formula; space group; case; theory; calculated largest energy gap near the Fermi level [eV]; calculated HOMO-LUMO energy gap ΔEHL [eV]
BaMgTe2O7; Ama2; -; DFT-HSE06; 3.813; 3.813
Pb6Se5Te; Pmmm; As substituting for Se (site 2 of 3), 1 in 20; DFT-HSE06; 0.553; 0.000